compound  space group  method  remark  top optical phonon [cm⁻¹]
B1 MgSe  -  PBEsol  without LO-TO splitting  190
C<sub>4</sub>Hf<sub>3</sub>Ti<sub>3</sub>  P3m1  PET-OMAD-S (machine-learned potential)  without LO-TO splitting  639